{"formula": "EuZn15Ge16As24P8", "sg": "P1", "xc": "r2SCAN meta-GGA", "remark": "the magnetic order is undecided", "largest atomic moment [μB]": 6.71, "magnetisation [T]": 0.06, "lead of parallel spins over the best other order [meV per magnetic atom]": 0.0}
{"formula": "SrW2O6", "sg": "C2/m, No. 12", "xc": "r2SCAN+U", "volume [Å³/atom]": 14.4}
{"formula": "Ta3Ga2C2 (0001) surface", "sg": "R-3m, No. 166", "xc": "r2SCAN meta-GGA", "work function [eV]": 4.40}
{"formula": "KMoO3 (100) surface", "sg": "Pm-3m, No. 221", "xc": "r2SCAN meta-GGA", "adsorption energy of whole H2 in r2SCAN [eV]": -0.22}
{"formula": "Al3Si2C2N3", "sg": "R3m", "xc": "HSEsol", "net magnetic moment [μB/atom]": 0.00}
{"formula": "Ti5Re3OsPd (112) surface", "sg": "Pm, No. 6", "xc": "r2SCAN meta-GGA", "surface energy [J/m2]": 2.90}
{"formula": "SnTe4", "sg": "I41/a, No. 88", "xc": "r2SCAN+rVV10", "formation energy [eV/atom]": -0.03}
{"formula": "NaPd8Se4Br8", "sg": "P-4m2, No. 115", "xc": "r2SCAN meta-GGA", "calculated band gap [eV]": 0.00}
{"formula": "KNbTe2", "sg": "P-6m2", "xc": "r2SCAN+rVV10", "calculated band gap [eV]": 0.76}
{"formula": "YHf3N4Te2", "sg": "P-3m1", "xc": "a learned potential, on a structure that the potential relaxed and DFT didn't", "volume by a learned potential, on a structure that it relaxed and DFT didn't [Å³ per atom]": 17.12, "formation energy by a learned potential, on a structure that it relaxed and DFT didn't [eV per atom]": -1.584, "energy above rivals by a learned potential, on a structure that it relaxed and DFT didn't [meV per atom]": 92}
{"formula": "Ca2CoFeO5", "sg": "Ima2, No. 46", "xc": "r2SCAN meta-GGA", "bulk modulus [GPa]": 137}
{"formula": "Hf3Al3C", "sg": "Fd-3m, No. 227", "xc": "r2SCAN meta-GGA", "energy of the cheapest swap of two unlike atoms [eV]": 2.77}
{"formula": "ThTi6S14", "sg": "R-3, No. 148", "xc": "HSE06+D3", "net magnetic moment [μB/atom]": 0.00}
{"formula": "Sr4PtBO3N (013) surface", "sg": "Imm2, No. 44", "xc": "r2SCAN+rVV10", "surface energy [J/m2]": 0.82}
{"formula": "Nb4CoGa (100) surface", "sg": "P4/mcc, No. 124", "case": "spin-unpolarized", "xc": "r2SCAN meta-GGA", "work function [eV]": 4.24}
{"formula": "Ta3Au2C2", "sg": "P-3m1", "case": "(0001) surface", "xc": "RPBE", "remark": "on (0001), next to Au", "barrier to splitting gaseous H2O in RPBE [eV]": 1.63, "transition-state energy for splitting H2O in RPBE [eV]": 1.63, "energy of H2O's fragments side by side in RPBE [eV]": 1.28}